Q: What does PET-MAD (a learned potential) give for the Si⁰ → Si³⁺ → O pathway for H diffusion at the +1.0% strained Si(110)–SiO₂ interface (model H, entry 52, Si–Si = 2.31 Å, Si–O–Si = 146°, charge state +1)?
A: The ΔEf referenced to the atom in the Si crystal and the host at the same charge q is -0.464 eV and the reaction energy of the hop is 0.369 eV.

Task: estimate the HSE06 (our DFT code) result for an oxygen adlayer on an Y(0001) slab strained by -2%.
Answer: adsorption energy of atomic oxygen at 1/4 monolayer coverage -6.47 eV, oxygen adsorption energy for the coverage step from 1/4 to 1/2 ML -6.46 eV, E_ads(O) from 1/2 to 1 ML -6.51 eV and Δφ(θ = 1/4 ML) 0.06 eV

Task: estimate the r2SCAN (VASP, on a learned potential's structure) result for nitrogen migrating across the O–Si(IV)–O unit around site 2 in SiO₂ glass (model A, 119° and 171° Si–O–Si bridges).
Answer: reaction energy of the hop -0.0465 eV and migration barrier Em 2.49 eV

Q: What does r2SCAN (VASP, relaxed) give for substitutional Ga on Ge site 24 (7 Ti neighbors) in the amorphous Ti₀.₅₀(Si,Ge)0.50 contact layer on Si₀.₅Ge₀.₅ (wide sample 6)?
A: The segregation energy E_seg from the bulk is -0.158 eV, the shift in the Schottky barrier for electrons is 0.0486 eV and the change in volume relative to the undoped structure is 0.642 Å3.

Task: estimate the PET-MAD (a learned potential) result for a Σ13(320) boundary in tungsten decorated with boron at interstitial void 1.
Answer: GB segregation energy E_seg per defect -3.40 eV and excess volume Vex 0.364 Å

Task: estimate the PET-MAD (a learned potential) result for Si hopping along Ge(for Si³⁺)-O-Si⁴⁺ at a Si(110)/SiO2 interface, model D (across 3: Si-O-Si 125°) at +4.0% strain.
Answer: reaction energy of the hop 1.47 eV and migration barrier Em 2.14 eV

Task: estimate the PET-MAD (a learned potential) result for a Σ5(210) Rh grain boundary with Si at both interstitial site 1 and the tight substitutional site.
Answer: GB segregation energy E_seg per defect -1.00 eV, boundary energy γ -0.618 J/m² and excess volume Vex 1.65 Å

Q: What does ωB97M-V (Psi4, def2-TZVPD) give for the formation of H₃Si–SiHCl–SiH₂OH from SiHCl and H₃Si–SiH₂OH by insertion?
A: The energy barrier of the insertion reaction is 2.91 kJ/mol, the overall reaction energy is -179.06 kJ/mol and the attacker singlet/triplet gap is 159.93 kJ/mol.

Q: What does HSE06 give for B hopping along Si³⁺-Si³⁺-Se(for O) at a thick Si(001)/SiO2 interface, model G (entry 3: Si-Si 2.28 Å, Si-O-Si 126°)?
A: The formation energy with respect to the atom in crystalline silicon is 2.13 eV, the reaction energy of the hop is 0.853 eV and the migration barrier Em is 1.93 eV.

Q: What does HSE06 + SOC give for S substituting for Si in the film (site 10, 5 Ti and 3 Si neighbors) of the amorphous Ti₀.₅₀Si₀.₅₀/Si contact (wide sample 6)?
A: The segregation energy E_seg from the bulk is -2.49 eV and the shift in the Schottky barrier for electrons is 0.0135 eV.

Q: What does a tunnelling model on HSE06 + SOC give for sample 13 of the contact of amorphous Ti₀.₅₀(Si,Ge)0.50 on Si₀.₅Ge₀.₅ with Ge replaced by B at plane 3, site 3 (3 Ge and 1 Si neighbours)?
A: The log base 10 of the area-specific contact resistance in Ω cm² is -9.17.

Task: estimate the a tunnelling model on HSE06 + SOC result for As for Ge in the film (site 8, with 6 Ti and 1 Ge as neighbours) at a contact of amorphous Ti0.50(Si,Ge)0.50 on Si0.5Ge0.5, sample 9.
Answer: log base 10 of the area-specific contact resistance in Ω cm² -8.90